Q: What does MACE-MPA-0 (machine-learned potential) give for Ta₄CN₃ (Pmm2)?
A: The enthalpy of formation is -0.90 eV/atom.

Task: estimate the PET-OMat-S+D3(BJ) (machine-learned potential) result for MgSc2SnN4 (I-42m).
Answer: enthalpy of formation -1.11 eV/atom